First-principles data

When YSc2AlInN5 (C2/m) is calculated with DFT (LDA) (remark: doubtful: it includes the strain energy of another functional's geometry), the alloy formation enthalpy from the C2/m parent compounds YSc2In2N5 and YSc2Al2N5 is 12.65 meV per atom.